monoclinic InVO4 (C2/m), electrons by r²SCAN with spin–orbit coupling → thermopower at 900 K for a doping level of 1e+18 cm⁻³ -761 uV/K, thermopower at 900 K for a doping level of 1e+19 cm⁻³ -563 uV/K, thermopower at 900 K for a doping level of 1e+20 cm⁻³ -364 uV/K, thermopower at 900 K for a doping level of 1e+21 cm⁻³ -164 uV/K
AgAl3As2Te2 (P-4m2), at 600 K by r²SCAN+rVV10 → κ_lat 1.3 W/(m K), phonon thermal conductivity of the isotopically pure crystal 1.3 W/(m K), lattice thermal conductivity κ_L for 100 nm grains 1.1 W/(m K), lattice thermal diffusivity (D_lat) 0.84 mm²/s, isochoric heat capacity per unit volume 1.54 MJ/(m³ K), C_v-weighted anharmonic phonon linewidth as % of frequency 4.6